Simulation summary

r²SCAN, initial state alone gives rhombohedral Bi2Se3 (R-3m) (element: Bi) a mean initial-state Bi 4f7/2 core-level binding energy of 157.32 eV and a range of initial-state Bi 4f7/2 binding energies across sites of 0.00 eV.